First-principles data

Within PBE, hexagonal Cu2BiSb (P-6m2, hexagonal) (-2% equibiaxial strain in (0001)) (remark: doubtful) is found to have an out-of-plane strain ε⊥ for the (0001) orientation of 2.261 %.